Simulation summary

crystal	space group	method	electron complexity factor (G0W0)	electron effective mass m* from single-shot GW along the axis of smallest mass [m_0]	G0W0 electron effective mass along the heaviest direction [m_0]	assured G₀W₀ conduction-band complexity factor	assured electron density-of-states effective mass (G0W0) [m_0]
tetragonal Ga2 Ge1 Se1	P-4m2	G0W0@r²SCAN	1	0.09	0.19	1	0.10